1. orthorhombic ZrTi4N5(001) surface (space group Immm, No. 71), 15.2 Å slab: optB88-vdW density of states within about 0.2 eV of the Fermi energy 0.475 states/eV per atom
2. α-CsHF2 (space group I4/mcm), (100) surface, 12.2 Å film: r2SCAN meta-GGA ionization potential (IP) 8.0 eV
3. hexagonal Na6SbBi (space group P-6m2, No. 187): DFT (PBE) calculated E_gap (HOMO-LUMO) 0.142 eV
4. orthorhombic Nb2W3Mo2 (space group Fmm2, No. 42), point defect Ta_Mo (site 1 of 2), 25% Ta doping: r2SCAN meta-GGA density of states within about 0.4 eV of the Fermi energy 0.560 states/eV per atom